Within r2SCAN meta-GGA, P→Ir substitution (P in place of Ir) at the Σ3 (112)[1$\bar{1}$0] symmetric tilt GB in CsCl-structure IrAl (one segregated atom for every 0.88 nm² of boundary) (remark: not checked against measurements) is found to have a ΔE$_{seg}$ for the lowest-energy segregation site, bulk IrAl substitutional reference (negative = attractive) of -1.06 eV.
Within r2SCAN meta-GGA, P substituting for Ir at the metastable form of the coincidence interface of IrAl(110) with O-terminated α-quartz SiO2(0001) (on the most loosely packed Ir site, 1.27 nm²/solute, 10:6 matched surface cells, rotated 0°, SiO$_2$ strained by 1.4%/-0.6%) (remark: not checked against measurements; an idealized interface, with no sites tried inside the SiO2; the partner has distorted; the clean interface may be only metastable; the host has moments that may be an artifact) is found to have a segregation energy from substitutional solution in the IrAl bulk (negative when the solute is bound) of -5.69 eV.
Al substituting for Ir at the coincidence interface of IrAl(110) with Ta-terminated WC-type TaN(0001) (substituting on the most compressed Ir site, one antisite atom per 1.14 nm², matched at 9:16 surface cells, rotated by 5.9°, TaN strained by -0.4% and -4.2%) was studied in r2SCAN meta-GGA (remark: not checked against measurements; an idealized interface, with no sites tried inside the TaN), where its segregation energy from substitutional solution in the IrAl bulk (negative when the solute is bound) equals 0.06 eV.